When substitutional Si on the W site in freestanding 2H-WS2 monolayer is calculated with dielectric-dependent range-separated hybrid r2SCAN (remark: such values missed their lab check), the (-/2-) double acceptor level above the valence band is 2.43 eV, the (-/2-) double acceptor level below the conduction band is 0.50 eV and the vacuum-referenced (-1/-2) charge transition level is -4.00 eV. When interstitial Co in t-ZrO2 is calculated with r2SCAN with HSE06 band edges (remark: a lower state may be missing; less sure for a partly filled d or f shell; an unsure finite-size correction; the carriers may be the host's own; a charge may not be stable; the host's gap may be too narrow), the (7+/6+) transition level above the valence band is 0.49 eV and the (7+/6+) transition level below the conduction band is 5.22 eV. We ran HSE06 on Os on Mo's site in free-standing monolayer 2H-MoS2 (remark: such values missed their lab check) and found that its (0/-) acceptor level above the valence band is 2.27 eV, its (0/-) acceptor level below the conduction band is -0.05 eV and its vacuum-referenced (0/-1) charge transition level is -4.11 eV. When the O vacancy in o-HfO2 (space group Pca21, no. 29) (on the O site with 4 Hf neighbours at a mean 2.18 Å, net spin 0 μB at charge 0 and 1 μB at charge -1) is calculated with r2SCAN (remark: this method missed its lab check), the (0/-) acceptor level above the valence band is 4.47 eV and the (0/-) acceptor level below the conduction band is 0.47 eV. We ran HSE06 on Pb atom occupying the B lattice site of a freestanding h-BN single layer (remark: such values missed their lab check) and found that its (0/-) acceptor level above the valence band is 2.06 eV and its vacuum-referenced (0/-1) charge transition level is -4.51 eV. We ran DD-r2SCAN on Cu on Si's site in zinc-blende SiGe (space group F-43m) (an ordered alloy, in its lowest form at each charge) (remark: the spin is unsure; not checked against measurements) and found that its (0/-) acceptor level above the valence band is 0.31 eV, its pressure coefficient of the (0/-1) transition level relative to the valence band maximum is -8 meV/GPa and its pressure derivative of the (0/-1) level depth below the conduction-band minimum is -9 meV/GPa. When Au on Si's site in diamond cubic Si (space group Fd-3m) is calculated with HSE06 (remark: spin-orbit coupling matters here, and is left out; less sure for a partly filled d or f shell), the (+/0) donor level above the valence band is 0.33 eV, the (+/0) donor level below the conduction band is 0.81 eV, the (0/-) acceptor level above the valence band is 0.71 eV and the (0/-) acceptor level below the conduction band is 0.43 eV. In the lab, Si (Fd-3m) shows a defect level above the valence band of 0.347 eV (single crystal, for Au, donor, substitutional), a defect level below the conduction band of 0.77 eV (for Au, 300 K, donor), a defect level above the valence band of 0.61 eV (for Au, acceptor, substitutional) and a defect level below the conduction band of 0.549 eV (for Au, acceptor, electron emission enthalpy, mean of nine samples, DLTS and capacitance transients). We ran G₀W₀@r2SCAN + r2SCAN relaxation energies on S on N's site in alpha-Si3N4 (space group P31c) (on the 6c site with 3 Si neighbours at a mean 1.73 Å) (remark: an unsure finite-size correction; a charge may not be stable; the host's gap may be too narrow; not converged with the cell's size; not checked against measurements) and found that its (2-/3-) triple acceptor level above the valence band is 5.51 eV. We ran r2SCAN with HSE06 band edges + a hydrogenic model with r2SCAN's band mass on a Ti substitutional on Ga in ZnInGaO4 (space group R3m, no. 160) (remark: less sure for a partly filled d or f shell; the host's gap may be too narrow; this method missed its lab check) and found that its (+/0) donor level above the valence band is 3.00 eV and its (+/0) donor level below the conduction band is 0.03 eV. When substitutional Cu on the Mo site in freestanding 2H-MoTe2 monolayer is calculated with r2SCAN+rVV10 with spin–orbit coupling (remark: its spin or shape changed in this method; such values missed their lab check), the (0/-) acceptor level above the valence band is 0.63 eV, the (0/-) acceptor level below the conduction band is 0.40 eV, the vacuum-referenced (0/-1) charge transition level is -4.31 eV, the (-/2-) double acceptor level above the valence band is 1.26 eV, the (-/2-) double acceptor level below the conduction band is -0.22 eV and the vacuum-referenced (-1/-2) charge transition level is -3.69 eV. When a Sb substitutional on B in zinc-blende BP (space group F-43m, no. 216) is calculated with DD-RSH-CAM, the (2+/+) double donor level above the valence band is 1.07 eV, the (2+/+) double donor level below the conduction band is 0.89 eV, the (+/0) donor level above the valence band is 1.48 eV and the (+/0) donor level below the conduction band is 0.47 eV. When an Y substitutional on La in hexagonal La2O3 (in its lowest form at each charge) is calculated with r2SCAN (remark: one charge would lose its carrier to a band; not checked against measurements), the (0/-) acceptor level above the valence band is 4.32 eV, the pressure coefficient of the (0/-1) transition level relative to the valence band maximum is 16 meV/GPa and the pressure derivative of the (0/-1) level depth below the conduction-band minimum is -14 meV/GPa. When interstitial Mo in cubic SrTiO3 (space group Pm-3m, no. 221) is calculated with DD-RSH-CAM (remark: a lower state may be missing; less sure for a partly filled d or f shell; this method missed its lab check), the (+/0) donor level above the valence band is 4.19 eV and the (+/0) donor level below the conduction band is 0.08 eV. When interstitial Ta in zinc-blende CdS (space group F-43m, no. 216) is calculated with G₀W₀@r2SCAN + r2SCAN relaxation energies (remark: a lower state may be missing; spin-orbit coupling matters here, and is left out; less sure for a partly filled d or f shell; an unsure finite-size correction; a charge may not be stable; not converged with the cell's size; not checked against measurements), the (3+/2+) triple donor level above the valence band is 1.43 eV. We ran r2SCAN on a N interstitial in alpha-GaN (net spin 2 μB at charge +1 and 1 μB at charge 0) (remark: this method missed its lab check) and found that its (+/0) donor level above the valence band is 1.49 eV and its (+/0) donor level below the conduction band is 0.88 eV. We ran r2SCAN with HSE06 band edges on a P substitutional on Hf in zircon-type HfSiO4 (remark: the host's gap may be too narrow; this method missed its lab check) and found that its (+/-) transition level above the valence band is 2.68 eV, its (+/-) transition level below the conduction band is 4.56 eV, its (-/2-) double acceptor level above the valence band is 6.07 eV, its (-/2-) double acceptor level below the conduction band is 1.18 eV, its (2-/3-) triple acceptor level above the valence band is 6.35 eV and its (2-/3-) triple acceptor level below the conduction band is 0.89 eV. We ran G₀W₀@r2SCAN + r2SCAN relaxation energies on a B substitutional on Hf in HfZrO4 (space group Cmmm, no. 65) (remark: the host's gap may be too narrow; the carriers probably lie mostly on the host's atoms; not converged with the cell's size; not checked against measurements) and found that its (3+/2+) triple donor level above the valence band is 1.25 eV. We ran DD-RSH-CAM on a P substitutional on Ti in rutile TiO2 (space group P42/mnm, no. 136) (remark: this method missed its lab check) and found that its (+/0) donor level above the valence band is 3.15 eV and its (+/0) donor level below the conduction band is 0.93 eV. When interstitial W in GaAl7N8 (space group Cm, no. 8) (an ordered alloy) is calculated with r2SCAN with HSE06 band edges (remark: a lower state may be missing; spin-orbit coupling matters here, and is left out; less sure for a partly filled d or f shell; the host's gap may be too narrow), the (2+/+) double donor level above the valence band is 2.87 eV, the (2+/+) double donor level below the conduction band is 2.36 eV, the (+/0) donor level above the valence band is 3.80 eV and the (+/0) donor level below the conduction band is 1.43 eV. When a Nb substitutional on Si in low quartz (SiO2) (in its lowest form at each charge) is calculated with DD-r2SCAN (remark: not checked against measurements), the (+/0) donor level above the valence band is 6.15 eV, the pressure coefficient of the (+1/0) transition level relative to the valence band maximum is 28 meV/GPa and the pressure derivative of the (+1/0) level depth below the conduction-band minimum is 101 meV/GPa. We ran r2SCAN on Si on C's site next to a vacancy of C in C (space group Fd-3m) (in its lowest form at each charge) and found that its (-/2-) double acceptor level above the valence band is 1.91 eV, its pressure coefficient of the (-1/-2) transition level relative to the valence band maximum is 0 meV/GPa and its pressure derivative of the (-1/-2) level depth below the conduction-band minimum is 5 meV/GPa. When Se on W's site in free-standing monolayer WSe2 (2H) under 2% biaxial tension is calculated with r2SCAN+rVV10 with spin–orbit coupling (remark: such values missed their lab check), the (+/0) donor level above the valence band is -0.18 eV, the (+/0) donor level below the conduction band is 1.34 eV, the vacuum-referenced (+1/0) charge transition level is -5.35 eV, the (0/-) acceptor level above the valence band is 0.97 eV, the (0/-) acceptor level below the conduction band is 0.19 eV and the vacuum-referenced (0/-1) charge transition level is -4.20 eV. We ran HSE06 on Sr on Al's site in wurtzite AlN (space group P63mc) (remark: a charge may not be stable; a lower state may be missing; the host's gap may be too narrow; not checked against measurements) and found that its (2+/+) double donor level above the valence band is 0.13 eV and its (2+/+) double donor level below the conduction band is 5.47 eV. We ran HSE06 on a C substitutional on O in WO3 (space group P21/c, no. 14) (on the 4e site with 2 W neighbours at a mean 1.97 Å) (remark: not converged with the cell's size; a lower state may be missing; an unsure finite-size correction; the host's gap is unsure) and found that its (6+/5+) transition level above the valence band is 2.62 eV and its (6+/5+) transition level below the conduction band is 0.49 eV.